We ran ωB97M-V/SMD//B3LYP-D4 on the second intermediate in the aqueous cleavage of the Ge-H bond of Ge(GeH3)F2-H (a cluster model of germanium) by HF2⁻ (3 further explicit waters, etchant at 1 mol/L, associative path; at this point: adduct) and found that its WBI of the Ge–H bond to the leaving group is 0.86, its net atomic charge of the germanium centre from intrinsic atomic orbitals is 1.19 e and its intrinsic atomic orbital (IAO) charge of the departing hydrogen is -0.17 e.

When a Hf atom (in C2H10HfN3; bonded to 3 N, and to 3 N of the surface) of the adsorbed product of the step N-Hf(NH2)(NMe2)2* + NH3 → N-Hf(NH2)2(NMe2)* + HNMe2 (earlier: Hf(NMe2)4 binds at N-H and loses NMe2 as HNMe2, then NH3 replaces the grafted group's NMe2 with NH2, releasing HNMe2) on β-Si3N4(0001) with 6.0 NH2 and 6.0 NH per nm² (coverage 0.67 per nm²) is calculated with r2SCAN on r2SCAN+rVV10 geometries (remark: the product may have lower forms), the ground-state Bader charge of Hf is 2.44 e, the atoms-in-molecules (AIM) charge on Hf with the core vacancy present and its charge counted is 2.47 e and the adsorbate Bader electron gain in the core-hole state (overstates charge transfer) is 0.38.